With PBEsol ΔSCF on r²SCAN+rVV10 geometries, we obtain for an N atom (in C6H16NSi; bonded to 2 C and Si) of reacted SiH3(NiPr2) (split into C6H16NSi (on O) and H (on Hf)) on clean ($\bar{1}$11) face of HfO$_{2}$ in the monoclinic phase (surface coverage 0.76 nm⁻²) (remark: not checked against measurements; other products may be lower) a core-level N 1s binding-energy shift (relative to N bonded to 2 C and Si in gaseous SiH3(NiPr2)) of -0.08 eV.
With PBEsol ΔSCF on r²SCAN geometries, we obtain for P on Si's site next to interstitial H in beta-Si3N4 (P63/m) (charge 0, atom: N with 1 P at 1.73 Å and 2 Si at 1.75 Å, 1.7 Å from the defect) (remark: such values missed their lab check) a core-level N 1s binding-energy shift (relative to the same site in the perfect crystal) of 0.25 eV and a core-level N 1s binding-energy shift (relative to the mean over N's sites in the perfect crystal) of 0.34 eV.